{"compound": "Zr6C3N2", "space_group": "C2/m, #12", "method": "SevenNet-l3i5 (machine-learned potential)", "lowest optical phonon at the zone centre (negative if imaginary) [cm⁻¹]": 146.9}
{"compound": "In2Ga2AlN5", "space_group": "C2, #5", "method": "PBEsol", "lowest optical phonon at the zone centre (negative if imaginary) [cm⁻¹]": 140.2}
{"compound": "ScBr2I", "space_group": "C2/m, #12", "method": "rVV10", "lowest optical phonon at the zone centre (negative if imaginary) [cm⁻¹]": 41.78}
{"compound": "Ga6P5Sb", "space_group": "Cm, #8", "method": "MACE-MPA-0+D3(BJ) (machine-learned potential)", "lowest optical phonon at the zone centre (negative if imaginary) [cm⁻¹]": 58.08}
{"compound": "ScMn2Al5", "space_group": "I4/mmm, #139", "method": "PET-OMat-S (machine-learned potential)", "lowest optical phonon at the zone centre (negative if imaginary) [cm⁻¹]": 171.6}
{"compound": "TaW4Mo5", "space_group": "P4/mmm", "method": "PBEsol", "lowest optical phonon at the zone centre (negative if imaginary) [cm⁻¹]": 58.26}
{"compound": "WMoGe2Si2", "space_group": "P4/mmm, #123", "method": "PET-OMAD-S (machine-learned potential)", "lowest optical phonon at the zone centre (negative if imaginary) [cm⁻¹]": 129.1}
{"compound": "Ti2Se3", "space_group": "R-3c", "method": "PBEsol", "lowest optical phonon at the zone centre (negative if imaginary) [cm⁻¹]": 85.75}
{"compound": "TaMo8", "space_group": "I4/mmm, #139", "method": "EAM (force field)", "lowest optical phonon at the zone centre (negative if imaginary) [cm⁻¹]": 112.5}
{"compound": "Sr2Ag", "space_group": "Pnma, #62", "method": "PET-OMAD-S (machine-learned potential)", "lowest optical phonon at the zone centre (negative if imaginary) [cm⁻¹]": 38.88}
{"compound": "K2MgGeS4", "space_group": "C2", "method": "PBEsol", "lowest optical phonon at the zone centre (negative if imaginary) [cm⁻¹]": 67.00}
{"compound": "Mg2Pd3Zn4", "space_group": "C2/m, #12", "method": "PBEsol", "lowest optical phonon at the zone centre (negative if imaginary) [cm⁻¹]": 79.20}
{"compound": "Ti3VC3", "space_group": "Cmcm, #63", "method": "PBEsol", "lowest optical phonon at the zone centre (negative if imaginary) [cm⁻¹]": 186.5}
{"compound": "CsNaHgTe2", "space_group": "I-4m2, #119", "method": "PBEsol", "lowest optical phonon at the zone centre (negative if imaginary) [cm⁻¹]": 43.89}
{"compound": "Pd3AgTe", "space_group": "P21/m, #11", "method": "PBEsol", "lowest optical phonon at the zone centre (negative if imaginary) [cm⁻¹]": 50.25}
{"compound": "Mn8Si", "space_group": "I4/mmm", "method": "PBEsol", "lowest optical phonon at the zone centre (negative if imaginary) [cm⁻¹]": 114.2}